clean Ru(0001), bis(ethylcyclopentadienyl)ruthenium adsorbed on a full inhibitor layer of 1,3-dimethylimidazol-2-ylidene (bound by IMe → C5H7N2* + ½ H2; 3.8 per nm²), less one molecule per cell,, surface cell area 1.57 nm², p = 10 Pa by transition-state theory on optB88-vdW//r2SCAN+rVV10 (remark: not checked against measurements; with estimated vibrations) → log10 of the equilibrium fractional coverage by the intact molecule, ignoring reactions (250 °C) -3.7
atomic Si adsorbed on Si/Ti-terminated C54-TiSi2(131) (axes a < b < c) by rev-vdW-DF2 → net Bader charge on the adsorbate -0.23 e, work function change on adsorption (one adsorbate per 1.11 nm²) 0.29 eV, highest harmonic wavenumber of the adsorbate 284 cm-1
orthorhombic Pca2₁ Hf₀.₅Zr₀.₅O₂, (111) film, -1% biaxial strain, Hf₁₆Zr₁₆O₆₄ SQS cell, single domain, axis 1 = long axis, axis 3 ∥ P (fluorite reference) by DFT-PBEsol (remark: not checked against measurements) → piezoelectric constant d33,f of a clamped film (along its normal) -2.50 pm/V
the aqueous cleavage of the Al-O bond of Al(OH)2(H2O)-OAl(OH)2(H2O) (a cluster model of Al2O3) by acetic acid, 3 further explicit waters, etchant at 1 mol/L, a path on which the metal first binds the new group by ωB97M-V/SMD//B3LYP-D4 (remark: this method missed its lab check; the metal has fewer neighbors than in many solids, so may react far more easily than its film; the metal may hold too few waters; ωB97M-V's barriers on metals are below measured ones; forms with a further bridge, which can be much lower, were left out) → Gibbs energy barrier at 25 °C (largest rise from the reactants or any minimum reached first) 54.7 kJ/mol, log10 of the Eyring rate per bond in s⁻¹ (25 °C, 1 mol/L of etchant) 3.2
the reaction CH3NH2* → CH3* + NH2* on Si-terminated PtSi(011) (axes b < a < c) by harmonic transition-state theory on optB88-vdW//rev-vdW-DF2 (remark: the same calculation in rev-vdW-DF2 missed its lab check on barriers) → log10 of the forward rate constant in s⁻¹ (200 °C) -2.9, log10 of the forward rate constant in s⁻¹ (300 °C) 0.0, log10 of the forward rate constant in s⁻¹ (400 °C) 2.0, log10 of the backward rate constant in s⁻¹ (300 °C, per site at unit coverages) -13.4, log10 of the reaction probability per collision from the gas (300 °C) -4.4
O interstitial in low-density amorphous InGaZnO₄ (4.75 g/cm³), at a site where it rests at charge 0 as a peroxide ion, with O bonded to Zn at 1.96 Å, Ga at 2.13 Å, and O bonded to Zn at 2.02 Å, In at 2.16 Å by DFT-r2SCAN (remark: a learned potential made the glass; not checked against measurements, and a related check on crystals missed; the RPA puts such levels lower in energy; one site in one model) → transition level below conduction band (0/-2) 0.81 eV
a-In–Ga–Zn–O with cation ratio In:Ga:Zn = 1:1:4, Ga atom (bonded to 4 O; 3.44 Å from the defect) at an O vacancy holding one H (charge +1; as H on metal; the missing O was bonded to 2 Ga and 1 Zn; nearest metals Zn at 1.9 Å, Ga at 1.9 Å, Ga at 1.9 Å, Ga at 3.2 Å and Ga at 3.4 Å) by DFT-r2SCAN (remark: such values missed their lab check; a learned potential made the glass) → quadrupole coupling C_Q of ⁷¹Ga 30.2 MHz, field-gradient asymmetry η 0.18
amorphous Ta₂O₅ with 4.7 OH per 100 Å² of surface, tricarbonyl(trimethylenemethane)ruthenium adsorbed on a full inhibitor layer of ethanol (bound by EtOH + OH* → C2H5O* + H2O; 4.7 per nm²), less one molecule per cell,, 1.27 nm² of surface per supercell by ωB97M-V//r2SCAN+rVV10 (remark: not checked against measurements; one patch of a glass that a learned potential made; the slab has a lower form) → molecular adsorption energy (negative if bound) -0.72 eV
gas-phase dissociation Zr(SiCl3)Cl3⁺ (rearranged) → ZrCl3 + SiCl3⁺ by ωB97M-V//ωB97X-D3(BJ) (remark: not checked against measurements) → dissociation energy at 0 K 1.40 eV
the reaction cyclo[C(CH2CH3)(SiI)CHCHCHCH]* → cyclo[C(CH2CH3)(Si)CHCHCHCH]* + I* on Ru/Si-terminated CsCl-type RuSi(110) by optB88-vdW//rev-vdW-DF2 (remark: not checked against measurements) → reaction energy (each species adsorbed separately) -0.05 eV
diamond cubic Si, platinum at a substitutional site neighboring a sodium interstitial (Pt_Si–Naᵢ), M_tot = 1 μ_B at q = 0, M_tot = 0 μ_B at q = -1 by DD-r2SCAN (remark: the spin is unsure; such barriers missed their lab check, and real ones can be far lower) → classical capture barrier from the configuration-coordinate curves (electron capture at charge 0) 0.04 eV, Marcus capture barrier (electron capture at charge 0) 0.03 eV, Marcus capture barrier (hole capture at charge -1) 1.13 eV
(101) surface of α-cristobalite SiO₂ with a single-silanol density of 4.9 nm⁻², C atom (in C3H10N, which has no bond to the surface; bonded to 3 H and N) of reacted HNEtMe (turned into C3H10N (with H from the slab, with no bond to the surface)), adsorbed at a surface density of 0.61 × 10¹⁴ per cm² by r2SCAN on r2SCAN+rVV10 geometries (remark: other products may be lower) → Bader charge of C (ground state) 0.34 e, Bader charge of C (with the core hole, counting its charge) -0.78 e, adsorbate's gain of Bader electrons with the core hole (which overstates the charge transfer) 0.08
NiCp2 adsorbed on bare Mo(110), non-dissociative adsorption, θ = 0.89 nm⁻² by rev-vdW-DF2 (remark: partly dissociated, with a bond stretched by over 18%; at best metastable, as a reacted form is lower in r2SCAN+rVV10) → shortest bond from adsorbate Ni to surface Mo 2.45 Å
gas-phase dissociative ionization e⁻ + Mo(cod)(CO) → Mo(CO) + cod⁺ + 2 e⁻, cod: 1,5-cyclooctadiene by B2GP-PLYP-D3(BJ)//ωB97X-D3(BJ) (remark: not checked against measurements; the double hybrid and the other functionals disagree) → thermochemical threshold energy at 0 K 11.92 eV
Cu in place of one Si atom in the top plane of the Co/Si-terminated CoSi(100) surface by r2SCAN+rVV10 on rescaled rev-vdW-DF2 geometries (remark: the same calculation in rev-vdW-DF2 missed its lab check on pure metals; the slab may have a lower magnetic state) → segregation energy (from the like site 4.4 Å deep, negative if this site is favored) 0.10 eV
monoclinic HfO2 (P21/c), Ru on Hf's site, net spin 0 μB at charge -2 and 1 μB at charge -3 by DD-r2SCAN (remark: a lower electronic state was found; one charge is never the lowest (negative U); one vibration describes it poorly; such values missed their lab check) → Huang Rhys factor (charge -2, from the geometry of charge -3) 96, effective phonon energy (charge -2, along the -2/-3 configuration coordinate) 27 meV, effective phonon energy (charge -3, along the -2/-3 configuration coordinate) 21 meV
AlCu (C2/m), (001) surface, outer planes as cut: Al/Al/Al/Cu at depths of 0.0/0.2/0.4/1.7 Å, axes: 12.1 × 4.1 × 6.9 Å by r2SCAN+rVV10//rev-vdW-DF2 (remark: not checked against measurements) → work function 4.5 eV
freestanding (010)-oriented Hf₀.₅Zr₀.₅O₂ thin film 6 cation layers thick, cut from the ferroelectric orthorhombic Pca2_1 phase, polar axis c, Hf and Zr in alternate planes, with 1 × (3 O replaced by 2 N) on each face per 27 Å² cell by r2SCAN+rVV10 (remark: not checked against measurements) → effective coordination number in cation layer 1 (counted from the face with the higher vacuum level) 4.8, effective coordination number in cation layer 2 (counted from the face with the higher vacuum level) 5.7, effective coordination number in cation layer 3 (counted from the face with the higher vacuum level) 6.8, effective coordination number in cation layer 4 (counted from the face with the higher vacuum level) 6.8, effective coordination number in cation layer 5 (counted from the face with the higher vacuum level) 6.5, effective coordination number in cation layer 6 (counted from the face with the higher vacuum level) 4.8
free-standing (100) film of 6 cation layers cut from body-centred tetragonal (P42/mnm) GaN, indices in the a, b, c = 5.5, 5.5, 3.2 Å setting, adsorbate-free by r2SCAN+rVV10 (remark: not checked against measurements; the k-mesh can miss a band edge) → ionisation energy (mean of both faces) 5.84 eV, electron affinity (mean of both faces) 3.61 eV, theoretical band gap (counting any surface states) 2.2 eV
chlorine–osmium neutral-atom pair in isolation, energy: CM frame, scattering: classical, potential: repulsive part, state: lowest found by scalar-relativistic LDA (remark: not checked against measurements) → momentum-transfer cross section (at 100 eV) 3.97 Å², momentum-transfer cross section (at 300 eV) 2.55 Å², momentum-transfer cross section (at 1000 eV) 1.39 Å², momentum-transfer cross section (at 3000 eV) 0.717 Å²
dissociation of TaCl₂(OH) into TaCl(OH) and Cl in the gas phase by PBE0-D3(BJ)//ωB97X-D3(BJ) (remark: not checked against measurements; a ground state's spin is unsure) → bond dissociation energy at 0 K 4.82 eV
amorphous In-Ga-O with In:Ga = 1:5, Ga atom (neighbours O at 1.79, 1.88 and 2.00 Å; H at 1.53 Å; nearest metal Ga at 3.01 Å; 1.53 Å from the defect) at an O vacancy holding one H (charge +1; as H on metal; the missing O was bonded to 3 Ga; nearest metals Ga at 2.0 Å, Ga at 2.2 Å, Ga at 2.7 Å, Ga at 3.0 Å and Ga at 3.3 Å) by LAK on r2SCAN geometries (remark: such values missed their lab check; a learned potential made the glass; includes a lasting rearrangement of the glass) → quadrupole coupling C_Q of ⁷¹Ga -36.3 MHz, field-gradient asymmetry η 0.76
monolayer In₂Se₃ with the α-In₂Se₃-type structure, at +1% biaxial strain, in a form with sixfold metals and the middle anion centred (AbCaB), on the polar form's lattice by DFT-r2SCAN (remark: not checked against measurements) → energy relative to the polar form 193.68 meV per 5-atom cell
gaseous HfH, name: hafnium monohydride by r2SCAN-D4//ωB97X-D3(BJ) (remark: not checked against measurements; includes a large, rough spin-orbit shift) → vertical ionization energy 6.84 eV, adiabatic ionization energy 6.78 eV